Compound & Space group & Case & Functional & Remark & Result & measured \\
\hline
CdSrSbBr & No. 166 & selenium on the antimony site, 1 in 8 & rev-vdW-DF2 & - & substitution energy -0.52 eV & - \\
YRhAu2 & I4/mmm & (100) surface, 8.0 Å film & HSE06 & doubtful: it includes the strain energy of another functional's geometry & surface energy 1.59 J/m2 & - \\
Sn$_2$ZrS$_4$Se$_2$ & No. 12 & freestanding sheet, 2 layers & HSE06+D3 & - & electron affinity 5.46 eV & - \\
Ta2Nb5 & C2/m & Ti substituting for Nb (next to 9 Nb and 5 Ta), 1 in 20 & r2SCAN+SOC & doubtful: it includes the strain energy of another functional's geometry & substitution energy 0.09 eV & - \\
ordered In$_{0.5}$Ga$_{1.5}$NAs & No. 8 & (010) face, 7.2 Å film & r2SCAN+D3(BJ) & - & ionization energy 5.03 eV & - \\
AgC$_4$NH$_3$I & No. 2 & aluminum on the carbon site (site 3 of 4), 1 in 16 & LDA & doubtful: it includes the strain energy of another functional's geometry & substitution energy 1.82 eV & - \\
Ga$_4$CuAu$_3$Sr$_2$ & No. 21 & mercury on the gallium site (site 1 of 3), 1 in 12 & r2SCAN+SOC & - & density of states within about 0.4 eV of the Fermi level 0.412 states/eV per atom & - \\
MoBa$_3$O$_6$ & No. 12 & - & HSE06 & - & theoretical widest gap near the Fermi level 3.325 eV; theoretical gap between filled and empty levels 3.325 eV & - \\
HfSc$_4$Mg$_3$ & No. 123 & neutral scandium on the magnesium site (site 1 of 2), 32-atom cell & HSE06 & - & density of states within about 0.4 eV of the Fermi level 0.747 states/eV per atom & - \\
GaZn$_2$Ir$_2$ & No. 127 & indium on the zinc site, 1 in 12 & HSE06 & - & density of states within about 0.4 eV of the Fermi level 0.207 states/eV per atom & - \\
Zr7As4 & P-1 & neutral As vacancy (site 3 of 4), 44-atom cell & r2SCAN+SOC & - & density of states within about 0.4 eV of the Fermi level 0.678 states/eV per atom & - \\
L12 MnNi3 & Pm-3m & - & r2SCAN+rVV10 & - & density of states within about 0.4 eV of the Fermi level 0.647 states/eV per atom; spin polarisation near the Fermi level -25.21 %; largest spin moment on one atom 3.617 μB & ordered moment = 3.2 μB (for Mn, ordered alloy) \\
KInGe2O6 & C2/c & - & PBEsol & - & volume 13.4 Å³/atom & - \\
YSi$_3$ & No. 139 & molybdenum on the yttrium site (site 2 of 2), 6.25% Mo & r2SCAN+SOC & - & density of states within about 0.4 eV of the Fermi level 0.333 states/eV per atom & - \\
MoP & No. 156 & lutetium on the molybdenum site, 1 in 18 & SCAN+rVV10 & doubtful: it includes the strain energy of another functional's geometry & substitution energy -0.24 eV & - \\
PdSe$_6$I$_2$ & No. 2 & freestanding sheet, 2 layers & r2SCAN+D3(BJ)-ATM & - & cleavage energy 0.32 J/m2 & - \\